Calculated properties

With DFT-r2SCAN, we obtain for a Ga atom (bonded to 4 O; 2.44 Å from the defect) at interstitial H (charge -1; as a hydroxyl; nearest metals Zn at 2.4 Å, Ga at 2.4 Å, Ga at 2.5 Å, Ga at 2.6 Å and In at 2.7 Å) in underdense amorphous InGaZnO4 of density 5.53 g/cm³ (remark: not checked against measurements; a learned potential made the glass; metals trap two of the electrons, and in HSE06 such forms are almost never as stable as charge +1; includes a lasting rearrangement of the glass; without the cell's charged background, about 0.2 eV higher per unit of positive charge; with the core hole its sign may differ) an initial-state Ga 1s binding-energy shift (relative to its element's mean in the defect-free film) of 0.00 eV and an initial-state Ga 1s binding-energy shift (relative to the same atom without the defect) of 0.04 eV. With DFT-r2SCAN, we obtain for a Ga atom (bonded to 4 O; 2.69 Å from the defect) at an O vacancy (charge +2; the missing O was bonded to 3 Ga; nearest metals Ga at 2.1 Å, Ga at 2.1 Å, Ga at 2.3 Å, Ga at 2.7 Å and Ga at 3.1 Å) in amorphous Ga2O3 (remark: not checked against measurements; a learned potential made the glass; without the cell's charged background, about 0.2 eV higher per unit of positive charge; with the core hole its sign may differ) an initial-state Ga 1s binding-energy shift (relative to its element's mean in the defect-free film) of -0.03 eV and an initial-state Ga 1s binding-energy shift (relative to the same atom without the defect) of 0.42 eV.